## Ge2AsP3 [Pnma], temperature: 300, bands: hse06, carriers: holes, doping: 19
AMSET without the carriers' screening of phonons (r²SCAN's bands fitted to HSE06's, with spin-orbit coupling) results
Fröhlich scattering rate for holes in the pristine material at 300 K: 7.1 per ps
S (AMSET, p = 10¹⁹ cm⁻³, T = 300 K): 350 uV/K

## Bi2MgI2 [R-3m], temperature: 300, bands: hse06, carriers: holes, doping: 19
AMSET (r²SCAN's bands fitted to HSE06's, with spin-orbit coupling) results
Fröhlich scattering rate for holes in the pristine material at 300 K: 35.8 per ps
S (AMSET, p = 10¹⁹ cm⁻³, T = 300 K): 252 uV/K

## pyrite FeS2 [Pa-3], temperature: 300, carriers: holes, doping: 19
r2SCAN meta-GGA results
Fröhlich scattering rate for holes in the pristine material at 300 K: 6.7 per ps
hole deformation potential: 0.3 eV
AMSET input high-frequency relative permittivity: 15.1

## defect chalcopyrite ZnIn2Se4, temperature: 300, bands: hse06, carriers: holes, doping: 19
AMSET (r²SCAN's bands fitted to HSE06's, with spin-orbit coupling) results
Fröhlich scattering rate for holes in the pristine material at 300 K: 76.7 per ps
S (AMSET, p = 10¹⁹ cm⁻³, T = 300 K): 311 uV/K